otherwise H-saturated Si(110), reaction AsH3(g) → AsH2* + H* (dissociative adsorption) at two bonded surface atoms (bare Si and bare Si), 1.25 nm² cell
functional: transition-state theory on rev-vdW-DF2//r2SCAN+rVV10
remark: r2SCAN+rVV10 missed its lab check on barriers
log10 of the rate constant of crossing the barrier in s⁻¹ (from the adsorbed state, 800 °C): 11.3
log10 of the rate constant of crossing the barrier in s⁻¹ (from the adsorbed state, 1000 °C): 11.6

[Co(OH)3(H2O)3] species in an aqueous medium, octahedral, singlet
functional: B3LYP-D4/C-PCM with 12 explicit outer waters
mean bond length from Co to hydroxide: 1.884 Å
mean bond length from Co to water: 1.981 Å
mean number of hydrogen bonds donated to the outer waters: 6.5
mean number of hydrogen bonds accepted from the outer waters: 6